DFT results

Q: What does r2SCAN+rVV10 give for Pt(MeCp)Me3 adsorbed on bare In0.5Ga0.5As(110) (coverage 0.69 per nm², intact) (remark: partly dissociated, with a bond stretched by over 18%; the alloy is an ordered stand-in)?
A: The shortest bond from adsorbate Pt to surface As is 2.64 Å, the shortest bond from adsorbate C to surface Ga is 2.13 Å, the largest change in Pt-C bond length on adsorption is 1.689 Å and the largest change in C-C bond length on adsorption is 0.059 Å.